Simulation summary

According to r2SCAN, CaTcAsH (P4/nmm, no. 129) has a ρ_calc of 5.50 g cm⁻³, an atomization energy per atom of 4.06 eV atom⁻¹ and a Fermi-level density of states of 0.307 per eV per atom. According to r2SCAN, U2BN (P-3m1, no. 164) has a ρ_calc of 14.40 g cm⁻³, an atomization energy per atom of 6.30 eV atom⁻¹ and a Fermi-level density of states of 0.869 per eV per atom.